r²SCAN+rVV10 on r²SCAN geometries gives an extra copper atom in organosilicate glass (SiCOH) with one methyl group per three Si (charge state q = 0, arithmetic mean over cells) (remark: not checked against measurements; the glass is a bond-switching model) an overall barrier to travel 10 Å from the most stable position of 0.55 eV.

r²SCAN predicts that Ge interstitial in hydrogenated amorphous silicon carbonitride (a-SiCN:H, 39 at.% H) (charge state q = 0, arithmetic mean over cells) (remark: not checked against measurements; the glass is a bond-switching model; a lower path may be missing) has an overall barrier to travel 10 Å from the most stable position of 2.94 eV.

HSE06 on r²SCAN geometries predicts that an extra Al atom in amorphous SiO2 of low density (charge +1, mean over cells) (remark: not checked against measurements; the glass is a bond-switching model; an electronic state is unsure) has an overall barrier to travel 10 Å from the most stable position of 2.52 eV.

HSE06 on r²SCAN geometries predicts that an isolated K atom dissolved interstitially in a-C:H (H atomic fraction 36%) (charge state q = 0, arithmetic mean over cells) (remark: not checked against measurements; the glass is a bond-switching model; charge or spin leaves the guest in some cells) has an overall barrier to travel 10 Å from the most stable position of 1.49 eV.

r²SCAN gives an Ba atom dissolved interstitially in amorphous SiO₂ (charge state q = +2, arithmetic mean over cells) (remark: not checked against measurements; a learned potential made the glass; a lower path may be missing) an overall barrier to travel 10 Å from the most stable position of 1.44 eV.

r²SCAN+rVV10 on r²SCAN geometries gives an extra Li atom in amorphous Al2SiO5 (charge +1, mean over cells) (remark: not checked against measurements; a learned potential made the glass) an overall barrier to travel 10 Å from the most stable position of 1.45 eV.

PBEsol on r²SCAN geometries gives an extra Cu atom in amorphous Ga2O3 (charge +2, mean over cells) (remark: not checked against measurements; a learned potential made the glass; a lower path may be missing) an overall barrier to travel 10 Å from the most stable position of 2.86 eV.

DD-PBE0 on r²SCAN geometries gives an K atom dissolved interstitially in amorphous MgAl₂O₄ (charge state q = +1, arithmetic mean over cells) (remark: not checked against measurements; a learned potential made the glass; a lower path may be missing) an overall barrier to travel 10 Å from the most stable position of 3.56 eV.